According to r²SCAN+rVV10, tetragonal (P42/nmc) ZrO2 with Ge on 6.25% of the cation sites (clamped to the polar phase's (001) plane at +1% biaxial strain, in its own lowest orientation, one quasi-random Zr30Ge2O64 cell) (remark: the tetragonal cell is distorted, and is tetragonal only on average) has a CN_eff(Ge) of 4.0, a mean bond length around Ge of 1.787 Å, a CN_eff(Zr) of 6.2, a mean bond length around Zr of 2.134 Å, a CN_eff(O) of 2.9 and a mean bond length around O of 2.098 Å.